First-principles data

1. a C vacancy near the interface of SiO2 on 4H-SiC(11-20), 0.8 Å into the 4H-SiC from interface 2, at a site bonded to 1 O + 3 Si: r²SCAN (remark: one site in one model; a metastable level in HSE06; the defect moves or rebonds away from this site; the same calculation in HSE06 missed its lab check) +2/+1 CTL referenced to the 4H-SiC VBM 1.84 eV